compound; case; theory; result
encounter complex in the gas-phase protolytic reaction of Hf(OH)₃I with H₂O yielding Hf(OH)₄ and HI; S = 0; ωB97X-D3(BJ); "r_H–I (bond formed during the reaction) 2.88 angstrom; bond order (Mayer) of the H–I bond formed on going from reactants to products 0.03"
gas-phase addition Mo((CH3)3CN)2Cl2 + HI → Mo((CH3)3CNH)((CH3)3CN)Cl2I; -; ωB97X-D3(BJ); "H···I distance for the cleaved bond in the product 3.76 angstrom; BO_Mayer(H–I) of the broken bond in the product 0.00; length of the newly formed Mo–I bond in the product 2.73 angstrom; Mayer's bond order for the new molybdenum-iodine bond in the reaction product 1.10; length of the newly formed H–N bond in the product 1.01 angstrom; Mayer's bond order for the new hydrogen-nitrogen bond in the reaction product 0.94"